Gd$_{2}$CuPtAl$_{8}$Ge$_{4}$ in C2/m, #12 / HISS (remark: doubtful: it includes the strain energy of another functional's geometry) / E$_{mix}$ (ref. GdPtAl$_{4}$Ge$_{2}$ and GdCuAl$_{4}$Ge$_{2}$, both R$\bar{3}$m) -5.324 meV per atom